Computed values

compound & system & method & remark & isotropic Al-27 hyperfine coupling constant of the atom with the largest spin density, charge state +1 [MHz] \\
\hline
O vacancy near the interface of an amorphous Al$_2$O$_3$ layer on a WSe$_2$ monolayer & at a depth of 3.8 Å in amorphous Al$_2$O$_3$ from interface 2, 3-fold coordinated by Al & HSE06+D3(BJ) & one site in one model; this method missed its lab check & 562.4 \\